DFT results

reaction Ru(cyclo[CCHCHCHCH])(Cp)* → Ru(Cp)* + cyclo[CCHCHCHCH]* on Ru(10-15) / harmonic transition-state theory on RPBE//rev-vdW-DF2 / log10(kf/s⁻¹) at 200 °C: 7.0 / log10(kf/s⁻¹) at 300 °C: 8.0 / log10(kf/s⁻¹) at 400 °C: 8.7 / log10 of the reverse reaction rate per site in s⁻¹ at unit coverages and 300 °C: 1.3
cyclo[C(CH2)CHCHCHCH]* + O* → cyclo[C(CH)CHCHCHCH]* + OH* on Ir(211) / harmonic transition-state theory on r2SCAN+rVV10//rev-vdW-DF2 (remark: the same calculation in rev-vdW-DF2 missed its lab check on barriers) / base-10 logarithm of the per-site forward rate constant in s⁻¹ at 200 °C and unit coverages: -4.2 / base-10 logarithm of the per-site forward rate constant in s⁻¹ at 300 °C and unit coverages: -1.2 / base-10 logarithm of the per-site forward rate constant in s⁻¹ at 400 °C and unit coverages: 0.9 / log10 of the reverse reaction rate per site in s⁻¹ at unit coverages and 300 °C: 2.0
the reaction Mo(CH2CHCH2)Cp(CO)2* + H* → Mo(CH2CHCH2)(CO)2* + CpH* on Mo(110) / harmonic transition-state theory on rev-vdW-DF2 (remark: this method missed its lab check on barriers; only an estimate, as no saddle converged) / base-10 logarithm of the per-site forward rate constant in s⁻¹ at 200 °C and unit coverages: -16.8 / base-10 logarithm of the per-site forward rate constant in s⁻¹ at 300 °C and unit coverages: -11.3 / base-10 logarithm of the per-site forward rate constant in s⁻¹ at 400 °C and unit coverages: -7.5 / log10 of the reverse reaction rate per site in s⁻¹ at unit coverages and 300 °C: -9.9
CH2OH(ads) → HCHO(ads) + H(ads) on the Rh(211) surface / harmonic transition-state theory on r2SCAN+rVV10//rev-vdW-DF2 (remark: the same calculation in rev-vdW-DF2 missed its lab check on barriers; the slab's lower magnetic state isn't used) / log10(kf/s⁻¹) at 200 °C: 8.2 / log10(kf/s⁻¹) at 300 °C: 9.0 / log10(kf/s⁻¹) at 400 °C: 9.6 / log10 of the reverse reaction rate per site in s⁻¹ at unit coverages and 300 °C: 5.1